Calculated properties

Formula & System & Theory & Remark & φ (uncoated substrate) [eV] \\
\hline
bare (110)-oriented copper surface & ordered monolayer of the phosphonic acid C12H27O3P (R-PO(OH)2 → RPO3H* + ½ H2, R = dodecyl), molecular coverage 3.19 nm⁻², 2 per periodic cell & optB88-vdW on rev-vdW-DF2 geometries & not checked against measurements; noisy by about 0.05 eV & 4.78 \\
bare Al(111) & ordered monolayer of the alkyne C8H6 (R-C≡CH → RCC* + ½ H2, R = phenyl), 3.63 molecules per nm², 1 per cell & r2SCAN+rVV10 on rev-vdW-DF2 geometries & not checked against measurements & 4.17 \\
bare Ir(111) & ordered monolayer of the thiol C11H25NS (R-SH → RS* + ½ H2, R = 11-aminoundecyl), 5.24 molecules per nm², 1 per cell & r2SCAN+rVV10 on rev-vdW-DF2 geometries & not checked against measurements & 5.64 \\
bare (0001)-oriented titanium surface & ordered monolayer of the thiol C18H38S (R-SH → RS* + ½ H2, R = octadecyl), molecular coverage 3.85 nm⁻², 2 per periodic cell & rev-vdW-DF2 & not checked against measurements; r2SCAN+rVV10's magnetism here may be an artefact & 4.59 \\
bare (111)-oriented palladium surface & ordered monolayer of the carboxylic acid C19H38O2 (R-COOH → RCOO* + ½ H2, R = octadecyl), molecular coverage 5.09 nm⁻², 1 per periodic cell & optB88-vdW on rev-vdW-DF2 geometries & not checked against measurements; r2SCAN+rVV10's magnetism here may be an artefact; noisy by about 0.05 eV & 5.60 \\